{"formula": "3C-SiC", "sg": "F4̄3m, cubic", "case": "selenium dopant on a carbon site, +2 charge state, 1 × 10²⁰ defects per cm³, excluding phonon scattering by free carriers", "xc": "PBEsol (partly with r2SCAN force constants) + T-matrix and Boltzmann transport", "remark": "the same calculation in r2SCAN missed its lab check on dopants that give free carriers; may not be converged in the phonon mesh", "lattice thermal conductivity κL at 300 K in the mass-only approximation for defect scattering [W/m-K]": 212}
{"formula": "beta-Si3N4", "sg": "P63/m", "case": "interstitial Mg, charge +2, no free-carrier scattering, 1e20 defects/cm³, averaged over directions", "xc": "PBEsol (partly with r2SCAN force constants) + T-matrix and Boltzmann transport", "remark": "the same calculation in r2SCAN missed its lab check on dopants that give free carriers; the defect's scattering is probably a little low; this method makes the pure crystal's conductivity far too high; rough, as an atom is too loosely held to be harmonic", "lattice thermal conductivity at 300 K with a boundary scattering length of 20 nm [W/m-K]": 20.2, "lattice thermal conductivity at 300 K with a boundary scattering length of 100 nm [W/m-K]": 45.1, "lattice thermal conductivity at 300 K with a boundary scattering length of 1000 nm [W/m-K]": 84.2}